DFT results

Si(100)-(2×1), with one Br on each dimer atom, etch step (*Si)2(*SiBr)SiBr + H(g) → Si-H-Si, with the radical bridging the two atoms whose bond has parted (H• breaking the Si-Si back bond), 1.18 nm² cell by rev-vdW-DF2//r2SCAN+rVV10 (remark: not checked against measurements) -> adsorption energy before reaction (negative if bound) -0.08 eV, reaction energy (from the separated reactants to the product) -0.95 eV
OH-covered amorphous SiO2 (4.1 nm⁻²), etch step (*O)3Si(OH) + HF(g) → (*O)3SiF + H2O(g) (HF replacing OH), Si site, starting Si-O bonds (Å): 1.59, 1.61, 1.64, 1.65, cell 1.45 nm² by ωB97M-V//r2SCAN+rVV10 with a CCSD(T) cluster correction (remark: not checked against measurements; one patch of a glass that a learned potential made; one site of one small amorphous model; the surface is metastable, as it has a lower form) -> adsorption energy before reaction (negative if bound) -0.60 eV, reaction energy (from the separated reactants to the separated products) -0.19 eV, reaction energy (from the separated reactants to the adsorbed products, before desorption) -0.82 eV, desorption energy of the gaseous product 0.63 eV
bare InP(001)(2×4) mixed-dimer surface, reaction Ga(CH3)3(g) → Ga(CH3)2* + CH3* (dissociative adsorption; Ga(CH3)2 goes to the P atom and CH3 to the In atom) at the two atoms of one dimer (bare In and bare P), surface supercell of 2.77 nm² by rev-vdW-DF2//r2SCAN+rVV10 (remark: not checked against measurements) -> adsorption energy before reaction (negative if bound) -0.71 eV, reaction energy (from the separated reactants to the product) -1.00 eV
clean Ge(001) 2×1, reaction C2H4(g) → C2H4* (addition to dangling bonds; one C atom bonds to each site) at the two atoms of one dimer (bare Ge and bare Ge), surface supercell of 2.56 nm² by HSE06-D3(BJ)//r2SCAN+rVV10 (remark: not checked against measurements) -> adsorption energy before reaction (negative if bound) -0.73 eV, reaction energy (from the separated reactants to the product) -1.43 eV